First-principles data

Formula; Space group; Theory; Remark; Formation enthalpy [eV per atom]
In₂Ga₃P₄As; Cm; MS-PBEl; doubtful: it includes the strain energy of another functional's geometry; -0.3
UCu₂Ge₂; I4/mmm; LDA; doubtful: it includes the strain energy of another functional's geometry; -0.1
Cd₆S₂SeTe₃; Cm; PET-OMAD-S+D3(BJ) (machine-learned potential); -; -0.4
Ti₃Ru₄Ni₂Al₃; P3m1; HSE06; doubtful: it includes the strain energy of another functional's geometry; -0.9
YHfNi₂; P4/mmm; revTPSS; doubtful: it includes the strain energy of another functional's geometry; -0.4
Sc₃Ir₂Zn; P4/mmm; PBEsol; -; -0.8
MgHg₃Se₄; R3m; OFR2; -; -0.5
NaAlTiSe₄; I4̄; optB88-vdW; -; -1.1
Sn₃SeSTe; C2/c; SCAN; doubtful: it includes the strain energy of another functional's geometry; -0.3
Cu₃NbTe₄; I4̄2m; SCAN; doubtful: it includes the strain energy of another functional's geometry; -0.1
Sr₄Bi₂O; I4mm; HSE06; -; -1.6
Mn₃Al₃SiGe₂; Aem2; MS2; doubtful: it includes the strain energy of another functional's geometry; -0.3
FeRhAg; P4/nmm; PBEsol; not the ground state; 0.2
Ba2UCoS6; Fm-3m; HSE06; doubtful: it includes the strain energy of another functional's geometry; -1.6
Hf₃Zr₃RhSb₂; P6̄2m; PET-MAD-S 1.6 (machine-learned potential); -; -0.7
BaLaNO; R3m; r²SCAN; -; -2.2
Hg₂GeSe₄; I4̄2m; PBEsol; -; -0.2
Rb₂NaP; P6₃/mmc; BLYP+D3(BJ); -; -0.5
Ti₆CrSb₂; Amm2; PBEsol; -; -0.3
Nb₈Re; I4/mmm; HSE06; -; -0.1
Fe₇Ni₃; C2/m; BEEF-vdW; doubtful: it includes the strain energy of another functional's geometry; 0.1
C₃H₉ClSn; P2₁/m; r²SCAN+D3(BJ); -; -0.3
MoCu₃S₄; P4̄3m; r²SCAN; -; -0.5
Ti₅VC₆; C2/m; r²SCAN; -; -1.0
AuSnAs; C2; WC; doubtful: it includes the strain energy of another functional's geometry; -0.1
TaCoNiAl₅; Pmm2; r²SCAN; -; -0.3
Rh₅Pd₄; I4/mmm; PBEsol; -; 0.1
TiSe3; Cmcm; r²SCAN+D3(BJ); -; -1.0
In₆AlAs₂P₅; Cm; r²SCAN; -; -0.4
CoPd₇Si₂; I4/mmm; MS0; doubtful: it includes the strain energy of another functional's geometry; -0.5
Ti₃MoGe₂; P3̄m1; HSE06; doubtful: it includes the strain energy of another functional's geometry; -0.5
C₁₂H₈N₂O₄; P1̄; rVV10; -; -0.4